First-principles data

wurtzite ZnO with Zr on 4.17% of the cation sites and compensating vacancies on 4.17% of the cation sites, stress-free, one quasi-random Zn44Zr2O48 cell; HSE06 hybrid DFT (remark: not checked against measurements); clamped static relative permittivity perpendicular to the c axis 8.55; εzz (static, z ∥ c) at constant strain 10.37
wurtzite ZnO with Li on 16.7% of the cation sites and Ga on 16.7% of the cation sites, stress-free, one quasi-random Zn32Li8Ga8O48 cell; r2SCAN meta-GGA (remark: not checked against measurements); clamped static relative permittivity perpendicular to the c axis 8.89; εzz (static, z ∥ c) at constant strain 9.59